Simulation summary

triiron boride [I-42m] | MVS | electronic density of states near the Fermi level (within about 0.4 eV): 0.534 states/eV per atom | near-EF spin polarization: -35.75 % | largest local spin magnetic moment μ_spin: 2.552 μ_B
Hg5Se4Te [R3m] | Stillinger-Weber (force field) (remark: without LO-TO splitting) | highest optical phonon frequency at Γ: 213 cm-1
CHN5O3 [Cc], -2.4% uniaxial deformation along [001], cell otherwise fixed | HSE06+D3 | calculated lowest direct bandgap: 4.846 eV
BaGa2GeO6 [R-3] | DFT-LDA | CBM effective mass: 0.36 m0
Cu2HgGeSe3Te [Cm], +2.4% strain applied along the [010] axis | HSE06 hybrid DFT (remark: doubtful) | calculated lowest direct bandgap: 0.340 eV
NiRu3Co2 [Amm2], biaxially strained by +1.5% in the (100) plane | PET-OMat-S (machine-learned potential) | V/N: 12.6 Å³/atom
TiSnS2Se2 [C2/m], biaxially strained by +0.8% in the (100) plane | r²SCAN+rVV10 | cell parameter a: 13.46 Å | b lattice parameter: 3.616 Å | c-axis lattice parameter: 6.425 Å | calculated density: 4.684 g/cm³ | ⟨dNN⟩: 2.519 Å | minimum first-shell coordination distance d_min of Ti: 2.468 Å
Zr2SOH2Br2 [Pm], +1.2% shear strain between [100] and [010] | r²SCAN+D3(BJ) | ⟨dNN⟩: 2.247 Å | minimum first-shell coordination distance d_min of S: 2.568 Å | maximum distance from S to its first-shell neighbors: 2.673 Å
IrNi5CuAu [Immm] | r2SCAN meta-GGA (remark: doubtful) | net spin moment: 0.50 μB/atom
AgSn2Se3 [C2/m], ordered, space group C2/m | MACE-MPA-0 (machine-learned potential) | G_Hill: 18.34 GPa | Young's modulus (Voigt–Reuss–Hill average): 49.25 GPa | max. Γ phonon freq. (computed cell): 142.5 cm-1 | energy relative to the Immm ordering: -2.571 meV per atom | VRH Poisson's ratio: 0.343 | polycrystalline longitudinal sound velocity: 3.443 km/s
Ca3MgZn2N2As2 [Pm] | PET-OMat-S (machine-learned potential) (remark: without LO-TO splitting) | highest optical phonon frequency at Γ: 586 cm-1
LaCeCu2Sn2 [P-6m2] | r2SCAN meta-GGA (remark: doubtful) | V/N: 24.8 Å³/atom